Simulation summary

Pd2TiIn [P63/mmc, hexagonal] | r2SCAN meta-GGA | mean Bader basin volume (Pd): 19.6 Å³ | mean Bader basin volume (Ti): 11.1 Å³ | mean Bader basin volume (In): 18.8 Å³
Y2AuC [P63/mmc, hexagonal] | r2SCAN meta-GGA | resistivity times mean free path along worst axis: 32.5 ×10⁻¹⁶ Ω m²